The ligand transfer O* + CF4 → O-CF3* + F*, which hands F to a top Si atom (originally bonded to 4 O) on a-SiO2 carrying 1.4 free OH nm⁻² (simulation cell with a 1.45 nm² cross-section parallel to the surface) was studied in HSE06-D3(BJ)//r2SCAN+rVV10 (remark: not checked against measurements; a lower path may exist; one patch of a glass that a learned potential made; the site is in a strained three-membered ring; the surface is metastable, as it has a lower form), where its E(TS) − E(adsorbed state) equals 3.39 eV, its ETS − E_separated reactants equals 3.19 eV, its activation barrier in the reverse direction equals 4.12 eV and its overall barrier height, max(Ej − Ei) for state j after state i equals 3.39 eV.
Within HSE06, the vacancy-N pair (v_O–N_O) in monoclinic Ga2O3 (at O sites with 4 Ga neighbors (average 2.01 Å) and 3 Ga neighbors (average 1.87 Å), spin moment 1 μB in the +2 charge state and 0 μB in the +1 charge state, with the +1 charge state in a metastable structure) (remark: such values missed their lab check) is found to have a PL band width W(0 K) for electron capture by the +2 state of 0.55 eV.
Within TASK, oxygen vacancy near the interface of (110)-oriented In0.5Ga0.5As with Al2O3 (4.2 Å into the amorphous Al2O3 from interface 2, the lower (110) face of In0.5Ga0.5As against Al2O3, at a site bonded to 3 Al) (remark: one site in one model; includes a wider rearrangement of the stack; a lower structure may be missing; the same calculation in HSE06 missed its lab check) is found to have a thermodynamic charge transition level ε(+2/0) referenced to the In0.5Ga0.5As valence band maximum of 0.66 eV.
The Zr-Ti pair (Zr_Al–Ti_Al) in w-AlN (charge +1, spin 1/2, about Cs symmetry, nucleus: N with 2 Al at 1.87 Å, 1 Zr at 2.03 Å and 1 Ti at 2.07 Å, 2.07 Å from the atom with the most spin) was studied in r2SCAN on HSE06 geometries, where its quadrupolar coupling constant CQ for nitrogen-14 equals -1.04 MHz and its spin density integrated over the atom's Voronoi cell equals 0.044 electrons.
Within RPBE on rescaled rev-vdW-DF2 geometries, outward diffusion of H at the N-terminated ε-TaN(10-11) surface (1.2 H atoms/nm², from the lowest-energy site at a depth of 2.15–4.3 Å to the lowest-energy site within 2.15 Å below the surface) (remark: not checked against measurements; the saddle leads to a state with a displaced host atom; not the effective barrier, as the route passes a lower minimum that would trap the atom) is found to have an energy of the saddle point relative to the starting site, without zero-point energy of 0.91 eV.
the (21-31) twin boundary in hcp Ru with F solute (on an Ru site in the boundary plane, one solute per 0.93 nm²) was studied in r²SCAN (remark: this method missed its lab check), where its segregation energy ΔE_seg from a bulk Ru substitutional site (negative if bound) equals -2.01 eV.
Within r2SCAN+rVV10, the etch step HCl(g) → Cl (on 1 Al) + H (on 1 OH) (HCl splitting its H-Cl bond, starting over Al and O) on hydroxylated α-Al2O3(1-102) with surface densities of 4.1 nm⁻² terminal OH and 4.1 nm⁻² bridging OH (computational cell spanning 1.22 nm² in the surface plane) (remark: not checked against measurements; no saddle was found) is found to have a reaction barrier relative to the initial structure of the pathway of 0.00 eV.
An O atom (bonded to 4 Zn; 3.15 Å from the defect) at an O vacancy holding one H (charge +1; as H on metal; the missing O was bonded to 4 Zn; nearest metals Zn at 1.9 Å, Zn at 2.0 Å, Zn at 2.2 Å, Zn at 2.3 Å and Zn at 2.7 Å) in amorphous In-Zn oxide (In:Zn = 1:5) was studied in r²SCAN (remark: such values missed their lab check; a learned potential made the glass), where its ¹⁷O quadrupolar coupling constant C_Q equals 3.07 MHz and its electric-field-gradient (EFG) asymmetry η equals 0.66.
Within r2SCAN+rVV10, the band of the O-H stretch of weakly hydrogen-bonded OH bonded to two Hf (the lower in wavenumber of 2 such; one mode per cell) at the reacting site before the step O-H* + O-HfCl3* → (O)2HfCl2* + HCl (earlier: HfCl4 binds at O-H and loses Cl as HCl) on amorphous HfO2 surface model (OH coverage = 6.7 nm⁻²) (cell covering 1.2 square nanometres) (remark: one small patch, and a learned potential made the glass) is found to have a ⟨d⟩ of the stretching bonds of 0.968 angstrom, a longitudinal interatomic force constant (Cartesian IFC) of the bond of 46.4 eV/Å² and a H-bond length d(H···Cl) of 2.56 angstrom.
A freestanding (112) thin film (t = 1.13 nm) of NbAs in I41md, No. 109 (10 atomic planes, different top and bottom terminations (top: Nb), ordered array of 3.2 O adatoms per nm² on the upper surface) was studied in r²SCAN (remark: magnetic here, unlike the bulk, perhaps spuriously; functionals differ widely on its moments), where its DOS at EF per conductor atom equals 0.0966 states/(eV atom).
CH3 adsorbed on Si-terminated CoSi2(111) carrying 4.0 preadsorbed C5H5 per nm² (1.49 nm² of surface per periodic cell) was studied in rev-vdW-DF2 (remark: the layer has a lower arrangement that the search missed), where its minimum adsorbate–surface C–Si distance equals 1.91 angstrom, its minimum adsorbate–surface C–Co distance equals 2.30 angstrom, its minimum adsorbate–surface H–Co distance equals 1.80 angstrom and its length of the longest C-H bond within the adsorbed species equals 1.16 angstrom.
Within PBEsol on r2SCAN+rVV10 geometries, a free-standing (001) film of 6 cation layers cut from polar orthorhombic (Pca21) ZrO2 (polar axis c, 1×2 cell, with 2 × (OH⁻ added on the positive face and H⁺ added on the negative face), doped with 1 N for O and 1 F for O per 53 Å² cell, dopants in the middle layers) (remark: not checked against measurements; sensitive to the arrangement of H; its sign can depend on which middle layer the dopants took) is found to have a change in vacuum-level offset upon doping (positive-polarization face minus negative-polarization face) of -0.12 eV.
The Ti-Si pair (Ti_Si–Si_C) in 4H-SiC (4H polytype, charge +1, spin 1/2, on the quasi-cubic site of C and the quasi-cubic site of Si, about C3v symmetry, nucleus: Si with 4 C at 1.84 to 1.98 Å and 1 Ti at 2.57 Å, 4.62 Å from the atom with the most spin, mean of 3 alike) was studied in HSE06 (remark: the isotropic part lacks core polarization), where its isotropic hyperfine constant a(²⁹Si) equals -2.44 MHz and its anisotropic HF interaction constant b for ²⁹Si (defined by A∥ = a + 2b) equals -3.31 MHz.
An ordered monolayer of the alkene C8H8 (Si-H* + R-CH=CH2 → Si-CH2CH2R*, R = phenyl) on Si(110), with one H on each top Si atom (4.79 molecules per nm², 2 per cell) was studied in rev-vdW-DF2 (remark: this kind of calculation missed its lab check; such changes were mostly too negative), where its coating-induced work function change Δφ from the vacuum level shift under flat-band conditions equals -0.57 eV.
The reaction O-H* + MgCp2 → O-Mg(C5H5)* + CpH (first ligand exchange) on Ge(100)-(2×1), with one OH and one H on each dimer, and every OH on the same side of the row (1.28 nm² cell) was studied in transition-state theory on HSE06-D3(BJ)//r2SCAN+rVV10 (remark: r2SCAN+rVV10 missed its lab check on barriers; a higher saddle may lie on the way), where its log10 of the surface reaction rate constant in s⁻¹, starting from the adsorbed state, at 100 °C equals 5.4, its log10 of the surface reaction rate constant in s⁻¹, starting from the adsorbed state, at 200 °C equals 6.6, its log10 of the surface reaction rate constant in s⁻¹, starting from the adsorbed state, at 300 °C equals 7.3 and its log10 of the surface reaction rate constant in s⁻¹, starting from the adsorbed state, at 400 °C equals 7.9.
Within PBE0-D3(BJ) on r2SCAN+rVV10 geometries, the reaction Zn-O + HBr → Zn-Br + H-O of one molecule with one Zn-O bond in amorphous phase of InGaZnO4 (a single bond of length 1.92 Å selected for low TS energy, target Zn bound to 4 O, departing O bound to 2 Ga plus 1 Zn at 122° and 123° from the bond) (remark: a learned potential made the glass) is found to have a calculated zone-centre energy gap of the cell prior to the molecule's arrival of 3.34 eV.
gaseous SiEtCl3 (name: trichloro(ethyl)silane) was studied in G0W0@ωB97X-D3(BJ)//ωB97X-D3(BJ), where its IE of occupied level 1, numbered from the top with degenerate levels merged equals 11.4 eV, its IE of occupied level 2, numbered from the top with degenerate levels merged equals 11.8 eV, its IE of occupied level 3, numbered from the top with degenerate levels merged equals 12.1 eV, its IE of occupied level 4, numbered from the top with degenerate levels merged equals 12.8 eV, its IE of occupied level 5, numbered from the top with degenerate levels merged equals 13.3 eV and its IE of occupied level 6, numbered from the top with degenerate levels merged equals 13.4 eV.
Within r2SCAN on r2SCAN+rVV10 geometries, a surface N atom (bonded to H and 2 Si; level with the adsorbate-free surface's top heavy atom) beside reacted HCl (split into Cl (on Si) and H (on N)) on beta-Si3N4 (10-10) (clean surface) (coverage = 0.76/nm2) (remark: other products may be lower) is found to have a ground-state Bader charge of N of -1.99 e and a q_Bader(N) with the core hole (hole charge included) of -1.57 e.
An O atom (bonded to 1 Ga and 3 Zn; 3.53 Å from the defect) at interstitial H (charge -1; as a hydroxyl; nearest metals Zn at 2.4 Å, Ga at 2.4 Å, Zn at 2.4 Å, Zn at 2.6 Å and Ga at 3.2 Å) in amorphous Ga-Zn oxide (Ga:Zn = 1:1) was studied in HSE06 on r2SCAN geometries (remark: such values missed their lab check; a learned potential made the glass; metals trap two of the electrons; includes a lasting rearrangement of the glass), where its ¹⁷O quadrupolar coupling constant C_Q equals 2.73 MHz.
The N interstitial in zircon-type ZrSiO4 was studied in G0W0 from r2SCAN + r2SCAN relaxation energies (remark: a lower state may be missing; a charge may not be stable; an unsure finite-size correction; the carriers may be the host's own; the host's gap may be too narrow; not converged with the cell's size; not checked against measurements), where its transition level (5+/4+) above Ev equals 0.45 eV.
C on Si's site near the interface of nitrided SiO2 on the polar faces of 4H-SiC (in amorphous SiO2, 1.9 Å from interface 2 (nitrided SiO2 on C-face 4H-SiC(000-1)), site bonded to 4 O) was studied in HSE06 (remark: one site in one model; includes a wider rearrangement of the stack; its rebonding leaves an atom further out short of a bond; involves a charge that breaks a bond of the interface's own; not converged with the cell's size; this method missed its lab check), where its effective Hubbard correlation energy U of the defect at charge 0 equals 1.40 eV and its effective Hubbard correlation energy U of the defect at charge -1 equals 0.27 eV.
Within harmonic transition-state theory on RPBE//rev-vdW-DF2, the reaction Ir(MeCp)(chd)* → Ir(chd)* + (MeCp)* on Ir(100) (chd: 1,3-cyclohexadiene) is found to have a lg(k_rev/s⁻¹) at 300 °C, site-normalised, unit coverages of -4.4 and a base-10 logarithm of the reactive sticking coefficient at 300 °C of 0.0.
diffusion of the Si vacancy along the coincidence interface of tetragonal MoSi2(110) with Ta-terminated WC-type TaN(0001) (4:9 supercell match, relative rotation 0.1°, with the strain (2.8% and 2.5%) applied to TaN) was studied in r²SCAN (remark: this method missed its lab check; an idealized interface), where its migration barrier in the easiest direction minus the bulk's, plus the segregation energy equals -0.77 eV.
Within r2SCAN with semicore states, an O atom (bonded to 2 Ga and 1 Zn at 1.83 to 1.93 Å) in a-GaZnO (Ga:Zn = 5:1) (defect-free quenched configuration #4) (remark: such values missed their lab check; a learned potential made the glass) is found to have a ¹⁷O quadrupolar coupling constant C_Q of 4.82 MHz.
Within PBEsol on r2SCAN+rVV10 geometries, (001)-oriented polar orthorhombic HfO2 (space group Pca2_1) between short-circuited (110)-oriented tungsten electrodes (film of 8 cation layers, bcc W adopting the film's in-plane lattice, abrupt interfaces, one polarization domain, polarization with cubic fluorite as the zero, top-interface outermost cations each with 1/2 O less and 1/2 N more, P oriented toward the top interface) (remark: not checked against measurements; includes any change in the interface's reconstruction) is found to have an energy change from the stoichiometric interface (relative to O2 and N2 at 0 K, uncorrected) of 1.98 eV per O replaced.
Within r²SCAN, the O-B pair (O_N–B_Ga) in α-GaN (charge +1, Cs symmetry, local vibrational mode: the 2nd highest of 10) is found to have a change in harmonic wavenumber when the defect's boron-11 atom is replaced by boron-10 of 30.2 1/cm.
Within PBEsol, Pca2₁ HfO2 with 6.25% Sc on cation sites, compensated by vacancies on 1.56% of O sites ((001)-oriented film at +2% epitaxial strain, biaxial, one Hf30Sc2O63 special quasirandom structure, uniform switching in which polar layers become spacers and vice versa) (remark: not checked against measurements) is found to have a switching barrier Eb of 16.5 meV per formula unit, an end-point energy difference of the switching path (final minus initial) at fixed dopant arrangement of 7.0 meV per formula unit and a Ps = ΔP/2 along the c axis of 43.6 μC/cm2.
A surface Ni atom (bonded to 5 Si, and to I of the adsorbate; level with the adsorbate-free surface's top heavy atom) beside intact adsorbed SiI4 on pristine NiSi(010) in the Pnma setting with b as the smallest lattice parameter (coverage = 0.89/nm2) was studied in r2SCAN ΔSCF on r2SCAN+rVV10 geometries (remark: its lab check passed, but had no case like this; the thin slab distorts; the surface is metastable, as it has a lower form; partly dissociated, with a bond stretched by over 18%; its calibration, in a metal, may not carry over; at best metastable, as a reacted form is lower), where its EB(Ni 2p3/2) (EF = 0, calibrated to one experimental line) equals 852.79 eV.
Within LAK on r2SCAN geometries, an O atom (bonded to 4 In; 3.85 Å from the defect) at an O vacancy (charge +2; the missing O was bonded to 3 In; nearest metals In at 2.2 Å, In at 2.4 Å, In at 2.6 Å, In at 3.0 Å and In at 3.4 Å) in In2O3 (amorphous) (remark: such values missed their lab check; a learned potential made the glass) is found to have a ¹⁷O quadrupolar coupling constant C_Q of -3.22 MHz.
Within PBEsol ΔSCF on r2SCAN+rVV10 geometries, a C atom (in C4H10O3P; bonded to 2 H and 2 C; one of 2 alike) of reacted BuPO3H2 (split into C4H10O3P (on Ti) and H (on Ti)) on bare TiN(100) (coverage 0.56 per nm²) (remark: its lab check passed, but had no case like this; other products may be lower; the hole is probably overscreened in this small cell; a charge-transfer final state, so the main line may lie higher) is found to have an EB(C 1s) (EF = 0, calibrated to one experimental line) of 286.11 eV.
Within PW6B95-D3(BJ)//ωB97X-D3(BJ), the metathesis reaction WH2(O)Cl2 + BH3 → WH3(O)Cl + BH2Cl in the gas phase (remark: not checked against measurements) is found to have a ΔHr(T = 298 K) of 3.7 kJ/mol.
the post-reactive complex in the gas-phase reaction of PtF6 with CH3CH2OH to give Pt(CH3CH2O)F5 and HF (spin multiplicity 3) was studied in PBE0-D3(BJ)//ωB97X-D3(BJ) (remark: not checked against measurements; strong spin-orbit coupling is left out), where its relative enthalpy ΔH at 298 K (isolated reactants taken as zero) equals -180.9 kJ/mol.